[PBE] MnFePtNi [Pmmm], +2% biaxial strain in the (100) plane (remark: not the ground state): near-Fermi-level density of states (DOS, window half-width ≈ 0.2 eV) = 1.111 states/eV per atom, degree of spin polarisation around EF = 21.32 %, largest local magnetic moment (spin contribution) = 2.740 μ_B
[PBEsol] In5Te3S2 [I4/mmm, tetragonal], -1.5% axial strain in the [100] direction: near-Fermi-level density of states (DOS, window half-width ≈ 0.2 eV) = 0.398 states/eV per atom, energy difference ΔE with respect to the unstrained lattice = 0.737 meV per atom, stress along the uniaxial loading direction (positive for tension) = -0.574 GPa
[LDA] C54 TiSi2 [Fddd, orthorhombic], +1.2% axial strain in the [100] direction: near-Fermi-level density of states (DOS, window half-width ≈ 0.2 eV) = 0.357 states/eV per atom, energy difference ΔE with respect to the unstrained lattice = 1.704 meV per atom, stress along the uniaxial loading direction (positive for tension) = 3.776 GPa
[PBE+D3(BJ)] LuCu2Li [Fm-3m, cubic], at the lattice parameters of LuCu2In: near-Fermi-level density of states (DOS, window half-width ≈ 0.2 eV) = 0.686 states/eV per atom, average vF = 5.442 10⁵ m/s